{"formula": "CsSb3O4I2", "sg": "P1", "xc": "HSE06", "calculated Eg (direct) [eV]": 3.04}
{"formula": "LaOs", "sg": "P63/mmc", "xc": "linear response in PBEsol", "electron-phonon coupling constant λ": 0.41}
{"formula": "anti-CdCl2-type Y2C", "xc": "r2SCAN", "solar-weighted absorptance of a planar surface [%]": 62, "negative of the ratio of the real to the imaginary part of the permittivity at 633 nm": 0.00, "optical reflectance for 633 nm light [%]": 38, "luminous transmittance in daylight (10 nm film) [%]": 47, "polarization contrast in reflectance at 633 nm [points]": 6, "plasma frequency anisotropy ωp,mid/ωp,max along the principal axes": 1}
{"formula": "antifluorite K2Te", "xc": "HSE06", "calculated Eg (direct) [eV]": 2.98}